First-principles data

Crystal & Space group & Case & Theory & Remark & Result \\
\hline
NaFeP & P4/nmm & (100) surface, 11.3 Å film & r2SCAN meta-GGA & doubtful & ⟨d_NN⟩ 2.494 angstrom; film thickness measured between the outermost atomic centers 10.49 angstrom; shortest interatomic distance 2.241 angstrom \\
Cu2Ni3Co2 & I4mm, no. 107 & (100) surface plane, 4.9 Å thin film & DFT (PBEsol) & - & ⟨d_NN⟩ 2.373 angstrom; film thickness measured between the outermost atomic centers 4.207 angstrom; shortest interatomic distance 2.287 angstrom \\
La4Y4Sc & I4/mmm & (100) surface, 10.6 Å film & DFT (PBEsol) & - & ⟨d_NN⟩ 3.426 angstrom; film thickness measured between the outermost atomic centers 8.807 angstrom; shortest interatomic distance 3.341 angstrom \\
InSbO3 & R-3, no. 148 & 2D sheet, thickness of 2 layers & r²SCAN+D3(BJ) & - & ⟨d_NN⟩ 2.015 angstrom; thickness excluding van der Waals radii 10.93 angstrom; average spacing between neighboring layers 6.706 angstrom \\